Calculated properties

[r2SCAN, averaged at 300 K, over all directions] 2H-SiC: avg. mh* = 1.20 m_0; vs experimental value: SiC (6H, P63mc): hole mass 1 m_e (p-type, Hall measurements)
[r²SCAN] CsTh₂As₂P [P3̄m1]: calculated E_gap = 0.92 eV
[HSE] Ir₅PtIn₃SnS₄ [P2]: atomic volume = 18.1 Å³ per atom
[r²SCAN] NbNi₄As₂(2 0 1) slab [P4₂/mnm], spin polarisation off: surface energy = 1.62 J m⁻²